compound, symmetry, system, functional, remark, result
amorphous Al2O3 surface with an F coverage of 7.2 nm⁻², -, "reaction Al* + 3 F* + 3 SiI4(g) → Al vacancy + AlI3(g) + 3 SiFI3(g) at a top Al atom (originally bonded to 2 O and 2 F), 1.11 nm² surface cell", r2SCAN+rVV10, "this method missed its lab check on which materials etch; one patch of a glass that a learned potential made; the surface is metastable, as it has a lower form", overall reaction energy per atom removed 2.56 eV
H-covered Si(100)-(2×1) at 1 ML (one H per dimer atom), -, "reaction Si-H* + AlMe2(OiPr) → Si-AlMe(OiPr)* + CH4 (ligand exchange on a hydrogen-ended surface), 1.18 nm² surface cell", transition-state theory on r2SCAN+rVV10, not checked against measurements, "log10 of the rate constant of crossing the barrier in s⁻¹ (from the adsorbed state, 100 °C) -1.7; log10 of the rate constant of crossing the barrier in s⁻¹ (from the adsorbed state, 200 °C) 1.4; log10 of the rate constant of crossing the barrier in s⁻¹ (from the adsorbed state, 300 °C) 3.4; log10 of the rate constant of crossing the barrier in s⁻¹ (from the adsorbed state, 400 °C) 4.8"
gas-phase reaction Mo(C4H6)(CO)4 → Mo(C4H6)(CO)3 + CO, -, C4H6: butadiene, PBE0-D3(BJ), this method missed its lab check, bond dissociation enthalpy at 298 K 141.0 kJ/mol; reaction entropy at 298 K and 1 bar 156 J/(mol K)
a-WO3 surface (4.1 OH nm⁻²) representing the native oxide of tungsten, -, "reaction O-H* + MoOCl4 → O-MoOCl3* + HCl, A = 1.46 nm², P = 10 Pa", transition-state theory on rev-vdW-DF2//r2SCAN+rVV10, this method missed its lab check on sticking probabilities; a lower path may exist; one patch of a glass that a learned potential made; the saddle may be that of another motion, "log10 of the net rate per site in s⁻¹, ignoring competing reactions (150 °C) 0.5; log10 of the net rate per site in s⁻¹, ignoring competing reactions (250 °C) 0.4; log10 of the net rate per site in s⁻¹, ignoring competing reactions (350 °C) 0.4; log10 of the net rate per site in s⁻¹, ignoring competing reactions (450 °C) 0.4"
amorphous In2O3, -, "O atom (bonded to 3 In at 2.02 to 2.09 Å), defect-free, quenched sample 3", LAK on r2SCAN geometries, such values missed their lab check; a learned potential made the glass, quadrupole coupling C_Q of ¹⁷O 4.70 MHz
TiAs, P63/mmc, r2SCAN structure, HSE06 + Boltzmann transport with a constant mean free path, the same calculation in r2SCAN missed its lab check, ordinary weak-field Hall coefficient at 295 K (negative if electron-like) (field along a) -1.64 ×10⁻¹⁰ m³/C; ordinary weak-field Hall coefficient at 295 K (negative if electron-like) (field along c) -4.94 ×10⁻¹⁰ m³/C; ordinary weak-field Hall coefficient at 295 K (negative if electron-like) (averaged over directions) -2.74 ×10⁻¹⁰ m³/C
isolated neutral Ru–Ir atom pair, -, "lowest-lying state found, central collision (b = 0), energy in the centre-of-mass frame", scalar-relativistic MP2, "not checked against measurements; lacks spin-orbit coupling, which matters here; far from CCSD(T), as second order isn't enough", distance of closest approach (at 1 eV) 1.677 Å; distance of closest approach (at 3 eV) 1.632 Å; distance of closest approach (at 10 eV) 1.530 Å
gaseous SiCpH3⁻, -, "doublet, anion of: (cyclopentadienyl)silane", ωB97X-D3(BJ), the ion is at best metastable, lowest Hirshfeld spin population on one lone H on the central Si 0.01; highest Hirshfeld spin population on one lone H on the central Si 0.09
"hydroxylated α-cristobalite SiO2(101) (single silanols, 4.9 OH/nm²)", -, "F atom (in FXe; bonded to Xe) of reacted XeF2 (split into FHOXe (with OH from the slab, with no bond to the surface) and F (on Si)), adsorption density 0.61 nm⁻²", r2SCAN ΔSCF on r2SCAN+rVV10 geometries, "its lab check passed, but had no case like this; other products may be lower", "core-level F 1s binding energy (from the vacuum level of the adsorbate-free surface, calibrated to one measured line) 689.62 eV"
isolated neutral S–Te atom pair, -, "lowest-lying state found, measured from the free-atom dissociation limit", scalar-relativistic r2SCAN, not checked against measurements, interaction energy (0.25 Å apart) 8734.6 eV; interaction energy (0.3 Å apart) 5834.1 eV; interaction energy (0.35 Å apart) 3985.8 eV; interaction energy (0.45 Å apart) 2029.9 eV; interaction energy (0.5 Å apart) 1517.4 eV; interaction energy (0.6 Å apart) 903.8 eV
Ge(110) surface with all other surface sites capped by H, -, "reaction Ge2H6(g) → GeH3* + GeH3* (dissociative adsorption) at two bonded surface atoms (bare Ge and bare Ge), 1.36 nm² surface cell", rev-vdW-DF2//r2SCAN+rVV10, not checked against measurements, "adsorption energy before reaction (negative if bound) -0.38 eV; reaction energy (from the separated reactants to the product, at the best site found) -1.59 eV"
InP (F-43m) with Be replacing 1.56% of the In atoms (3.1×10²⁰ cm⁻³), -, "neutral dopants in a periodic supercell, lattice constants fixed at the undoped r2SCAN+rVV10 values, without SOC", r2SCAN, the same calculation in HSE06 missed its lab check, rise of the absorption edge (undoped host with as many holes in rigid bands) 0.214 eV; optical effective mass (undoped host with as many holes in rigid bands) 0.496 m_e; unscreened plasma energy (undoped host with as many holes in rigid bands) 0.923 eV
Nb(NtBu)(NEt2)3 adsorbed on bare Cu(111), -, "molecular adsorbate, areal density 0.67 nm⁻²", r2SCAN+rVV10, -, deformation energy of the surface 0.01 eV; deformation energy of the adsorbate 0.22 eV; interaction energy of the deformed adsorbate and surface -1.80 eV; nonlocal dispersion term of the adsorption energy -1.15 eV
Ge-doped rutile TiO2 (1 Ge replacing Ti in 8 formula units), -, "coherent (110) epilayer on MoO2 substrate, SG Cm", r2SCAN+rVV10, not checked against measurements; for one orientation of the dopants, strain energy relative to the stress-free cell 171.2 meV per formula unit; mean in-plane stress (positive if tensile) -7.6 GPa; strain imposed on the film's plane through the basal lattice constant (positive if tensile) 6.22 %; strain imposed on the film's plane through lattice constant c (positive if tensile) -5.57 %
amorphous In-Zn oxide (In:Zn = 1:1), -, "Zn atom (bonded to 4 O at 1.91 to 2.01 Å), defect-free, quenched sample 1", HSE06 on r2SCAN geometries, such values missed their lab check; a learned potential made the glass, quadrupole coupling C_Q of ⁶⁷Zn 10.1 MHz
"amorphous mixed oxide of indium, gallium and zinc in the atomic proportions 1:1:4", -, "O atom (bonded to 1 Ga and 3 Zn; 2.43 Å from the defect) at an O vacancy holding one H (charge -1; as H on metal; the missing O was bonded to 1 In and 3 Zn; nearest metals Ga at 1.5 Å, In at 1.8 Å, Zn at 2.5 Å, Zn at 2.6 Å and Zn at 3.3 Å)", r2SCAN, "not checked against measurements; a learned potential made the glass; metals trap two of the electrons, and in HSE06 such forms are almost never as stable as charge +1; without the cell's charged background, about 0.2 eV higher per unit of positive charge; with the core hole its sign may differ", initial-state O 1s binding-energy shift (relative to its element's mean in the defect-free film) 0.50 eV; initial-state O 1s binding-energy shift (relative to the same atom without the defect) 0.07 eV
"Cl⁻ formation from gaseous SiCl(NH2) by electron-induced ion-pair dissociation, leaving Si(NH2)⁺", -, -, PBE0-D3(BJ)//ωB97X-D3(BJ), not checked against measurements, thermochemical threshold energy at 0 K 7.90 eV
"amorphous mixed oxide of indium, gallium and zinc in the atomic proportions 3:1:1", -, "O atom (bonded to 3 In at 2.06 to 2.21 Å), melt-quench model no. 4, without defects", r2SCAN with semicore states, "such values missed their lab check; a learned potential made the glass; the sign means little, as η is near 1", quadrupole coupling C_Q of ¹⁷O 3.74 MHz
antiparallel HfS2/GaS heterobilayer with AbbA BaC stacking (HfS2 on top), -, "sites labeled bottom to top, uppercase for anions and lowercase for cations, strained to the same lattice parameter", HSE06-D3(BJ) on r2SCAN+rVV10 geometries, not checked against measurements, electrostatic potential step (vacuum above minus below) 10.2 mV
gas-phase dissociative ionization e⁻ + GeMe2F2 → GeMe2F⁺ + F + 2 e⁻, -, -, ωB97M-V//ωB97X-D3(BJ), not checked against measurements, thermochemical threshold energy at 0 K 12.69 eV
bare TiN(100), -, "reaction Ru(EtCp)(dmpd) → Ru(EtCp)* + dmpd* (Ru(EtCp)(dmpd) = (2,4-dimethylpentadienyl)(ethylcyclopentadienyl)ruthenium) at a full inhibitor layer of butanethiol (bound by BuSH → C4H9S* + ½ H2; 5.6 per nm²), 1.78 nm² cell, gas at 10 Pa", transition-state theory on rev-vdW-DF2//r2SCAN+rVV10, "not checked against measurements; a surface atom is drawn up, over an unknown barrier; from a constrained structure, not a true saddle; its electronic state is in doubt; the final products' energy is unknown; the inhibitors move aside, over an unknown barrier; the reference layer relaxed to a lower form; the top may be a constrained point on the way into the layer; with estimated vibrations", "log10 of the net rate per site in s⁻¹, ignoring competing reactions (150 °C) -98.0; log10 of the net rate per site in s⁻¹, ignoring competing reactions (250 °C) -79.5; log10 of the net rate per site in s⁻¹, ignoring competing reactions (350 °C) -66.9"
decomposition of adsorbed SiF2I2 to adsorbed SiFI2 and adsorbed F on the silicon-terminated (10-11) face of hexagonal MoSi2, -, -, harmonic transition-state theory on rev-vdW-DF2, this method missed its lab check on barriers, log10 of the forward rate constant in s⁻¹ (200 °C) 3.9; log10 of the forward rate constant in s⁻¹ (300 °C) 5.4; log10 of the forward rate constant in s⁻¹ (400 °C) 6.4; log10 of the reaction probability per collision from the gas (300 °C) -7.3
rutile TiO2 supercell (8 formula units) containing 1 oxygen vacancy and 2 Ga substituting for Ti, -, "pseudomorphic (110) film on SnO2, lowest-energy arrangement identified, space group P1, parent rutile axes, a ≤ b", LDA, not checked against measurements; for one orientation of the dopants; undoped rutile TiO2 comes out much too soft; includes local shifts around the defects, mean polar displacement of Ti along a 0.132 Å; mean polar displacement of Ti along b 0.028 Å; mean polar displacement of Ti along c 0.057 Å
"acetylacetone (enol) adsorbed on hydroxylated anatase TiO2(001), with 4.7 terminal OH per nm²", -, "coverage 0.78 per nm², intact", ωB97M-V//r2SCAN+rVV10, not checked against measurements; the real surface's reconstruction is left out, adsorption energy (negative if bound) -1.08 eV
one Pb atom on free-standing pristine monolayer h-BN, -, "where it lands, in a periodic sheet of 72 atoms", r2SCAN+rVV10, -, highest filled level relative to the vacuum (on the atom's side) -3.91 eV; lowest empty level relative to the vacuum (on the atom's side) -2.51 eV
amorphous Ga2O3, -, "Ga atom (neighbours O at 1.85, 1.86 and 1.88 Å; H at 1.59 Å; nearest metal Ga at 3.03 Å; 1.59 Å from the defect) at an O vacancy holding one H (charge -1; as H on metal; the missing O was bonded to 3 Ga; nearest metals Ga at 1.3 Å, Ga at 1.8 Å, Ga at 2.5 Å, Ga at 3.0 Å and Ga at 3.1 Å)", HSE06 ΔSCF on r2SCAN geometries, "not checked against measurements; a learned potential made the glass; metals trap two of the electrons, and in HSE06 such forms are almost never as stable as charge +1; without the cell's charged background, about 0.2 eV higher per unit of positive charge", core-level Ga 2p binding-energy shift (relative to its element's mean in the defect-free film) 0.18 eV
tetragonal SnO2 (P42/mnm) with 6.25% of the Sn atoms replaced by Sb (1.7×10²¹ cm⁻³), -, "periodically doped with neutral impurities, r2SCAN cell parameters from before doping", r2SCAN, the same calculation in HSE06 missed its lab check, change from spin-orbit coupling in the optical effective mass (undoped host with as many electrons in rigid bands) 0.0 %
F-for-O substitution in a monoclinic HfO2(010) stack with Pt(111) electrodes on both sides, -, "interface #1, 2.4 Å from the electrode's outermost atomic layer, first shell of 2 Hf and 1 Pt, 9.4×10¹³/cm²", HSE06, one site in one model; run without spin, number of Bader electrons that the electrode gains from the defect 0.37; Bader charge of the F atom -0.82 e
amorphous InGaZnO4 with a low mass density of 5.53 g cm⁻³, -, "O atom (bonded to 2 In, 1 Ga and 1 Zn; 3.57 Å from the defect) at an O vacancy holding one H (charge -1; as H on metal; the missing O was bonded to 3 In and 1 Ga; nearest metals Zn at 1.4 Å, In at 1.8 Å, In at 2.3 Å, Ga at 3.0 Å and Ga at 3.5 Å)", r2SCAN, "such values missed their lab check; a learned potential made the glass; metals trap two of the electrons, and in HSE06 such forms are almost never as stable as charge +1; includes a lasting rearrangement of the glass", quadrupole coupling C_Q of ¹⁷O -1.73 MHz; field-gradient asymmetry η 0.71
GaAs (F-43m) at 6.25% Si occupancy of the Ga site (1.4×10²¹ Si atoms per cm³), -, "periodically doped with neutral impurities, r2SCAN cell parameters from before doping", r2SCAN, "not checked against measurements; rough, as the carriers share unlike valleys", theoretical change in the band gap from the dopants' lattice strain alone -0.043 eV
trivalent Si center back-bonded to two Si atoms and one O atom near the interface of Si(001)/SiO2/HfO2, -, "0.5 Å into the Si from interface 4, the lower (001) face of Si against SiO2, total charge 0, reaction: Si-H + H′2 → Si-H′ + HH′", r2SCAN+rVV10, one path at one site in one model; the reactants have a lower arrangement; the same calculation in HSE06 missed its lab check, forward barrier 1.60 eV; reaction energy (final less initial state) -0.69 eV
CH3CH/Mo3Si(110) (Si-terminated), -, -, rev-vdW-DF2, -, net Bader charge on the adsorbate -0.90 e; work function change on adsorption (one adsorbate per 1.35 nm²) -0.07 eV; highest harmonic wavenumber of the adsorbate 2958 cm-1